The (001) surface of YRh2Zn4 (#136) (10.3-Å-thick slab) was studied in DFT-HSE06 (remark: doubtful: it includes the strain energy of another functional's geometry), where its E_surf equals 1.30 J/m^2.